Computed values

formula  space group  system  theory  remark  result
cubic MnCsC3N3  Fm-3m  under uniaxial strain of -2.25% in the [111] direction  GGA-PBEsol  -  lattice constant a 9.956 Å; density 3.582 g/cm³; mean distance to the nearest neighbour 1.563 Å; shortest distance from N to its first shell of neighbours 1.186 Å; longest distance from N to its first shell of neighbours 1.186 Å; mean transverse strain 1.002 %
orthorhombic Ru3CoMn2Ca3Sb6  F222  -  TM  doubtful  density of states within about 0.4 eV of the Fermi level 0.572 states/eV per atom; spin polarisation near the Fermi level -8.84 %; largest spin moment on one atom 2.970 μB